{"formula": "MoTe2", "sg": "P21/m", "case": "holes", "xc": "r2SCAN+SOC", "remark": "The undoped crystal's own electrons and holes change the coefficient by 10 μV/K or more up to 10²⁰ per cm³ at 300 K, up to 10²¹ at 600 K and up to 10²¹ at 900 K, and the second set's often at heavier doping and lower temperature too. Those values, of which some even have their sign reversed, hang on the overlap, and on giving electrons and holes the same relaxation time. r2SCAN can close a real gap. HSE06 gives these bands no gap", "Seebeck coefficient at 600 K (doping 1e+18 per cm³) [μV/K]": -12, "Seebeck coefficient at 600 K (doping 1e+19 per cm³) [μV/K]": -11, "Seebeck coefficient at 600 K (doping 1e+20 per cm³) [μV/K]": 3, "Seebeck coefficient at 600 K (doping 1e+21 per cm³) [μV/K]": 79}
{"formula": "cadmium carbodiimide (CdCN2)", "sg": "R-3m", "case": "valence-band holes", "xc": "HSE06+SOC", "Seebeck coefficient at 600 K (doping 1e+18 per cm³) [μV/K]": 776, "Seebeck coefficient at 600 K (doping 1e+19 per cm³) [μV/K]": 578, "Seebeck coefficient at 600 K (doping 1e+20 per cm³) [μV/K]": 379, "Seebeck coefficient at 600 K (doping 1e+21 per cm³) [μV/K]": 183}
{"formula": "AsTeSe3", "sg": "P21/m", "case": "holes", "xc": "HSE06+SOC", "Seebeck coefficient at 600 K (doping 1e+18 per cm³) [μV/K]": 4, "Seebeck coefficient at 600 K (doping 1e+19 per cm³) [μV/K]": 4, "Seebeck coefficient at 600 K (doping 1e+20 per cm³) [μV/K]": 3, "Seebeck coefficient at 600 K (doping 1e+21 per cm³) [μV/K]": -2}
{"formula": "La3Ga4Cl", "sg": "I4/mcm", "case": "valence-band holes", "xc": "HSE06+SOC", "Seebeck coefficient at 600 K (doping 1e+18 per cm³) [μV/K]": -3, "Seebeck coefficient at 600 K (doping 1e+19 per cm³) [μV/K]": -3, "Seebeck coefficient at 600 K (doping 1e+20 per cm³) [μV/K]": -3, "Seebeck coefficient at 600 K (doping 1e+21 per cm³) [μV/K]": -3}
{"formula": "Sr5Ge3", "sg": "I4/mcm", "case": "valence-band holes", "xc": "r2SCAN+SOC", "remark": "The undoped crystal's own electrons and holes change the coefficient by 10 μV/K or more up to 10²¹ per cm³ at 300 K, up to 10²¹ at 600 K and up to 10²¹ at 900 K, and the second set's often at heavier doping and lower temperature too. Those values, of which some even have their sign reversed, hang on the overlap, and on giving electrons and holes the same relaxation time. r2SCAN can close a real gap. HSE06 gives these bands no gap", "Seebeck coefficient at 600 K (doping 1e+18 per cm³) [μV/K]": 8, "Seebeck coefficient at 600 K (doping 1e+19 per cm³) [μV/K]": 8, "Seebeck coefficient at 600 K (doping 1e+20 per cm³) [μV/K]": 12, "Seebeck coefficient at 600 K (doping 1e+21 per cm³) [μV/K]": 21}
{"formula": "magnesium carbodiimide (MgCN2)", "sg": "P63/mmc", "case": "valence-band holes", "xc": "r2SCAN+SOC", "Seebeck coefficient at 600 K (doping 1e+18 per cm³) [μV/K]": 742, "Seebeck coefficient at 600 K (doping 1e+19 per cm³) [μV/K]": 543, "Seebeck coefficient at 600 K (doping 1e+20 per cm³) [μV/K]": 347, "Seebeck coefficient at 600 K (doping 1e+21 per cm³) [μV/K]": 163}
{"formula": "LiB13C2", "sg": "Imma", "case": "mobile electrons", "xc": "HSE06+SOC", "Seebeck coefficient at 600 K (doping 1e+18 per cm³) [μV/K]": -655, "Seebeck coefficient at 600 K (doping 1e+19 per cm³) [μV/K]": -457, "Seebeck coefficient at 600 K (doping 1e+20 per cm³) [μV/K]": -264, "Seebeck coefficient at 600 K (doping 1e+21 per cm³) [μV/K]": -105}
{"formula": "CaBi2B4O10", "sg": "P-1", "case": "valence-band holes", "xc": "HSE06+SOC", "Seebeck coefficient at 600 K (doping 1e+18 per cm³) [μV/K]": 733, "Seebeck coefficient at 600 K (doping 1e+19 per cm³) [μV/K]": 534, "Seebeck coefficient at 600 K (doping 1e+20 per cm³) [μV/K]": 335, "Seebeck coefficient at 600 K (doping 1e+21 per cm³) [μV/K]": 127}
{"formula": "Ag2SnTe2Se", "sg": "Cmc21", "case": "mobile electrons", "xc": "HSE06+SOC", "Seebeck coefficient at 600 K (doping 1e+18 per cm³) [μV/K]": -262, "Seebeck coefficient at 600 K (doping 1e+19 per cm³) [μV/K]": -121, "Seebeck coefficient at 600 K (doping 1e+20 per cm³) [μV/K]": -79}
{"formula": "AuInGeS3", "sg": "Cmcm", "case": "mobile electrons", "xc": "HSE06+SOC", "Seebeck coefficient at 600 K (doping 1e+18 per cm³) [μV/K]": -496, "Seebeck coefficient at 600 K (doping 1e+19 per cm³) [μV/K]": -306, "Seebeck coefficient at 600 K (doping 1e+20 per cm³) [μV/K]": -149, "Seebeck coefficient at 600 K (doping 1e+21 per cm³) [μV/K]": -77}
{"formula": "TlSbP2S6", "sg": "P21", "case": "mobile electrons", "xc": "r2SCAN+SOC", "Seebeck coefficient at 600 K (doping 1e+18 per cm³) [μV/K]": -679, "Seebeck coefficient at 600 K (doping 1e+19 per cm³) [μV/K]": -481, "Seebeck coefficient at 600 K (doping 1e+20 per cm³) [μV/K]": -288, "Seebeck coefficient at 600 K (doping 1e+21 per cm³) [μV/K]": -119}
{"formula": "Ba6Ge2NF", "sg": "P21/c", "case": "electrons", "xc": "r2SCAN+SOC", "remark": "The undoped crystal's own electrons and holes change the coefficient by 10 μV/K or more up to 10¹⁸ per cm³ at 600 K and up to 10¹⁹ at 900 K, and the second set's often at heavier doping and lower temperature too. Those values hang on the gap, and on giving electrons and holes the same relaxation time. r2SCAN usually makes a gap too narrow. HSE06 gives these bands a gap of 0.78 eV", "Seebeck coefficient at 600 K (doping 1e+18 per cm³) [μV/K]": -464, "Seebeck coefficient at 600 K (doping 1e+19 per cm³) [μV/K]": -356, "Seebeck coefficient at 600 K (doping 1e+20 per cm³) [μV/K]": -181, "Seebeck coefficient at 600 K (doping 1e+21 per cm³) [μV/K]": -84}